Calculated properties

At the HSEsol level, NiSi (Pmmn) (+5.4% shear strain between [010] and [100]) shows a density of states within about 0.2 eV of the Fermi level of 0.193 states/eV per atom and a mean Fermi velocity of 7.922 10⁵ m/s.

At the WC level, MgLaPd (P-62m, hexagonal) shows a density of states within about 0.2 eV of the Fermi level of 0.712 states/eV per atom.

According to GGA-PBEsol, MnNi2Co (I4/mmm, tetragonal) has a density of states within about 0.2 eV of the Fermi level of 1.373 states/eV per atom, a mean Fermi velocity of 1.983 10⁵ m/s, a spin polarisation near the Fermi level of 30.39 %, a shear modulus (Hill average) of 106.2 GPa, a Young's modulus (Hill average) of 270.7 GPa and an elastic constant C11 of 256.0 GPa.

At the r²SCAN level, Zr3Rh2PdAlIn2 (Amm2, orthorhombic) (+2% biaxial strain in the (001) plane, other dimensions held) shows a density of states within about 0.2 eV of the Fermi level of 0.517 states/eV per atom, an energy relative to the unstrained cell of 12.98 meV/atom and a mean in-plane stress, positive in tension of 5.303 GPa.